{"compound": "ZrO2", "space_group": "P42/nmc", "system": "Na on Zr's site", "method": "r²SCAN", "remark": "the spin is unsure", "unpaired electron number in the q = +3 state": 2, "unpaired electron number in the q = -1 state": 0.0, "unpaired electron number in the q = -3 state": 0.0}
{"compound": "wurtzite GaN", "space_group": "P63mc", "system": "Ti on Ga's site", "method": "r²SCAN", "unpaired electron number in the q = +1 state": 0.0, "unpaired electron number in the q = 0 state": 1}
{"compound": "monoclinic Ga2O3", "system": "Mn_Ga center, on the 4i site with 6 O neighbours at a mean 2.00 Å", "method": "r²SCAN", "unpaired electron number in the q = +1 state": 3, "unpaired electron number in the q = 0 state": 4, "unpaired electron number in the q = -1 state": 5, "on-site magnetic moment of Mn in the +1 charge state, integrated over the PAW sphere [Bohr magnetons]": 2.86, "on-site magnetic moment of Mn in the 0 charge state, integrated over the PAW sphere [Bohr magnetons]": 3.70, "on-site magnetic moment of Mn in the -1 charge state, integrated over the PAW sphere [Bohr magnetons]": 4.50}
{"compound": "alpha-GeTe", "space_group": "R3m, #160", "system": "In_Ge center", "method": "r²SCAN+rVV10", "unpaired electron number in the q = 0 state": 1, "unpaired electron number in the q = -1 state": 0.0, "on-site magnetic moment of In in the 0 charge state, integrated over the PAW sphere [Bohr magnetons]": 0.15}
{"compound": "wurtzite AlN", "space_group": "P63mc", "system": "Sc on Al's site", "method": "r²SCAN", "unpaired electron number in the q = +1 state": 1, "unpaired electron number in the q = 0 state": 0.0}
{"compound": "tetragonal rutile SnO2", "system": "W_i center", "method": "r²SCAN", "remark": "the spin is unsure; a lower state may be missing", "unpaired electron number in the q = +4 state": 0.0, "unpaired electron number in the q = +3 state": 1, "on-site magnetic moment of W in the +3 charge state, integrated over the PAW sphere [Bohr magnetons]": 0.86}
{"compound": "molybdenite (MoS2)", "space_group": "P63/mmc, #194", "system": "Co_i center", "method": "r²SCAN+rVV10", "remark": "a lower state may be missing", "unpaired electron number in the q = +1 state": 2, "unpaired electron number in the q = 0 state": 1, "unpaired electron number in the q = -1 state": 0.0, "on-site magnetic moment of Co in the +1 charge state, integrated over the PAW sphere [Bohr magnetons]": 1.61, "on-site magnetic moment of Co in the 0 charge state, integrated over the PAW sphere [Bohr magnetons]": 0.80}
{"compound": "c-BN", "system": "Ti_B center", "method": "r²SCAN", "remark": "the spin is unsure", "unpaired electron number in the q = +1 state": 0.0, "unpaired electron number in the q = 0 state": 1, "unpaired electron number in the q = -1 state": 2, "on-site magnetic moment of Ti in the 0 charge state, integrated over the PAW sphere [Bohr magnetons]": 0.86, "on-site magnetic moment of Ti in the -1 charge state, integrated over the PAW sphere [Bohr magnetons]": 1.54}